DFT results

4H-silicon carbide (#186), C–Cl defect pair (C_Si–Cl_C), 4H polytype, charge 0, spin 1/2, on the hexagonal site of C and the quasi-cubic site of Si, about Cs symmetry, nucleus: C with 3 C at 1.60 to 1.61 Å, part of the defect, 4.25 Å from the atom with the most spin | r²SCAN on HSE06 geometries | net spin on the atom (in its Voronoi cell): 0.001 electrons
m-hafnium oxide, Lu–Zr defect pair (Lu_Hf–Zr_Hf), charge +1, spin 1, about C1 symmetry, nucleus: Hf with 7 O at 2.04 to 2.20 Å, 2.11 Å from the atom with the most spin | HSE06 | net spin on the atom (in its Voronoi cell): -0.017 electrons | net s spin on the atom (in its PAW sphere): -0.001 electrons | net p spin on the atom (in its PAW sphere): -0.001 electrons | net d spin on the atom (in its PAW sphere): -0.018 electrons
diamond cubic silicon, Bi–vacancy defect pair (Bi_Si–V_Si), charge +1, spin 1, about Cs symmetry, nucleus: Si with 4 Si at 2.35 to 2.36 Å, 5.89 Å from the atom with the most spin, mean of 2 alike | DD-PBE0 on HSE06 geometries (remark: the ground state is unsure) | net spin on the atom (in its Voronoi cell): 0.015 electrons